Calculated properties

HSE06@PBE predicts that the (010) surface of SnGeSiN4 (space group P21/m) (4.7 Å film) has a theoretical minimum vertical band gap of 1.110 eV.